DFT results

r2SCAN+rVV10 gives the (110) surface of NaMnSi2O6 (C2/c) (12.6 Å film) a net magnetic moment of 0.40 μB/atom.
r²SCAN predicts that a neutral Ru-on-Y antisite in Y2RuNi3Ga4 (P-4m2) (30-atom cell) has a mean outward shift of the defect site's first shell of neighbours of -0.047 Å and a largest shift of a host atom of 0.417 Å.
PET-OMat-S (machine-learned potential) predicts that the Co_Fe defect (8-fold site) in Fe5Ge3 (P6_3/mcm) (site fraction 1/20) has a substitution energy of -0.05 eV.
HSE06 gives the Rh_Si defect in ε-FeSi-type NiSi (site fraction 1/16) a density of states within about 0.4 eV of the Fermi level of 0.227 states/eV per atom.
r2SCAN+SOC predicts that the Ge_Si defect (site 3 of 3) in 5H-CaAlSi (site fraction 1/20) (remark: doubtful: it includes the strain energy of another functional's geometry) has a substitution energy of -0.27 eV.
PBEsol predicts that the As_S defect in HgZnC4N4S4 (P1) (site fraction 1/8) (remark: doubtful: it relaxed to a cell whose proportions differ from the given one's by over 8%) has a substitution energy of 1.65 eV.
r2SCAN+SOC gives the Ga_Ge defect in CuGeAsS (R3m) (site fraction 1/13) a density of states within about 0.4 eV of the Fermi level of 0.148 states/eV per atom.
OFR2 gives the Mn_Ti defect in calcite-type TiBO3 (site fraction 1/8) (remark: doubtful: it includes the strain energy of another functional's geometry) a substitution energy of 1.65 eV.
PET-OMat-S (machine-learned potential) gives the Al_P[0] defect (next to 4 Al) in GaAl3P2As2 (P3m1) (relative to the pure elements, supercell of 32 atoms) a formation energy of 3.82 eV.
r²SCAN predicts that N substituting for P (next to 4 In) in In2Ga5P3Sb4 (Cm) (1 in 9) has a substitution energy of 1.45 eV.
MGGAC gives a thin film exposing the (001) face of VP4 (thickness t ≈ 8 Å) a theoretical band gap of 0.00 eV.
HSE06 gives a (001) film of Ca8Mg2Rh (about 13 Å thick (on the ordered crystal's own axes), with Ba for the outermost Ca) a theoretical band gap of 0.00 eV.
MACE-MPA-0 (machine-learned potential) gives Li3PSO3 (Cm) a volume of 12.4 Å³/atom.
r2SCAN+D3(BJ)-ATM+SOC gives PdAuAl4 (101) (P4/mmm) (13.7 Å thick film) a density of states within about 0.2 eV of the Fermi level of 0.415 states/eV per atom.
PBEsol predicts that the Ga_In[0] defect (site 2 of 3) in In3Ga2As4Sb (Cm) (relative to the pure elements, supercell of 30 atoms) has a formation energy of -0.13 eV.
HSE06 predicts that a neutral Ca-on-In antisite in Ca5InGa2 (Fmmm) (32-atom cell, from the pure elements) (remark: doubtful: it includes the strain energy of another functional's geometry) has a formation energy of 2.38 eV.
HSE06+D3(BJ) gives the Re_Ta defect (site 2 of 2) in 4Hb-TaSe2 (P6_3/mmc) (site fraction 1/12) a substitution energy of 0.99 eV.
optB88-vdW predicts that Sc3Ru2Au (P4/mmm) (remark: doubtful: it includes the strain energy of another functional's geometry) has a formation energy of -0.79 eV/atom.
MACE-MPA-0 (machine-learned potential) gives Ta3S5 (P1) a shear modulus (Hill average) of 51.74 GPa, a Young's modulus (Hill average) of 128.4 GPa and a Poisson's ratio (Hill average) of 0.240.
LDA gives the As_Sb defect (site 1 of 2) in Ca8Sb5Te (I-4) (site fraction 1/10) (remark: doubtful: it includes the strain energy of another functional's geometry) a substitution energy of -0.23 eV.
r²SCAN predicts that Ir3Rh5 (110) (P4/mmm) (5.7 Å thick film) has a density of states within about 0.2 eV of the Fermi level of 1.365 states/eV per atom.
EV93 gives Sr2AsI (11-20) (R-3m) (9.1 Å thick film) an electron affinity of 2.08 eV.
SG4 gives the P_Sb defect in Sc2SbBi (P6_3/mmc) (P doping level: 25%) a density of states within about 0.4 eV of the Fermi level of 0.350 states/eV per atom.
MACE-MPA-0 (machine-learned potential) predicts that PdAg4Zn5 (P4/mmm) has a shear modulus (Hill average) of 20.64 GPa, a Young's modulus (Hill average) of 57.50 GPa, an elastic constant C11 of 95.56 GPa, an elastic constant C12 of 84.92 GPa, an elastic constant C13 of 87.21 GPa and an elastic constant C33 of 94.60 GPa.